DFT results

monoclinic HfO2 in P21/c, Cu on Hf's site, net spin 2 μB at charge -1 and 1 μB at charge -2, in a metastable form at charge -2
functional: HSE06
remark: the spin is unsure; such energies were too low in their lab check
vertical optical emission energy, conduction band to defect, charge -1 before capture: 3.03 eV
vertical optical ionization energy, electron to the conduction band, initial charge state -2: 4.92 eV

silicon-I, H in an interstitial position paired with Zn at a substitutional site (H_i–Zn_Si), total magnetic moment 1 μB for q = 0 and 0 μB for q = -1
functional: HISS
remark: such values missed their lab check
vertical optical emission energy, conduction band to defect, charge 0 before capture: 0.81 eV
vertical optical ionization energy, electron to the conduction band, initial charge state -1: 1.18 eV
vertical emission energy for radiative capture of a hole by the defect in charge state -1: 0.24 eV
vertical photoionization energy for hole emission from charge state 0: 0.62 eV

α-gallium nitride, N antisite on the Ga site (N_Ga), total magnetic moment 1 μB for q = +3 and 0 μB for q = +2
functional: r²SCAN
remark: one charge would lose its carrier to a band; such energies were too low in their lab check
vertical optical emission energy, conduction band to defect, charge +3 before capture: 1.91 eV
vertical photoionization energy for hole emission from charge state +3: 0.45 eV

sapphire (alumina), missing Al atom (v_Al), total magnetic moment 3 μB for q = 0 and 2 μB for q = -1
functional: r²SCAN
remark: the spin is unsure; such energies were too low in their lab check
vertical optical emission energy, conduction band to defect, charge 0 before capture: 5.71 eV
vertical optical ionization energy, electron to the conduction band, initial charge state -1: 6.96 eV
vertical emission energy for radiative capture of a hole by the defect in charge state -1: 0.19 eV
vertical photoionization energy for hole emission from charge state 0: 1.44 eV